DFT (PBEsol) predicts that the band of the antisymmetric deformation of CH3 bonded to N (12 modes per cell) at the reacting site after the step Zn-O-H* + Hf(NMe2)4 → Zn-O-Hf(NMe2)3* + HNMe2 (earlier: ZnMe2 binds at O-H and loses Me as CH4, then H2O replaces the grafted group's Me with OH, releasing CH4) on hydroxylated α-cristobalite SiO2(101) (single silanols, 4.9 OH/nm²) (cell area 1.6 nm²) (remark: such values missed their lab check in r2SCAN+rVV10; the product may have lower forms) has a harmonic band position averaged over modes with intensities as weights of 1415 cm^-1.